crystal; space group; system; method; remark; principal ¹¹⁵In hyperfine value (smallest in size) [MHz]; principal ¹¹⁵In hyperfine value (middle in size) [MHz]; principal ¹¹⁵In hyperfine value (largest in size) [MHz]
bixbyite In2O3; Ia-3; pair made of a N substitutional on O and a Ga substitutional on In (N_{O}–Ga_{In}), charge 0, spin 1/2, on the In site with 6 O at a mean 2.19 Å, about C1 symmetry, nucleus: In with 6 O at 2.13 to 2.23 Å, 4.19 Å from the atom with the most spin; hybrid DFT (HSE06); the isotropic part lacks core polarization; -13.0; -14.8; -15.3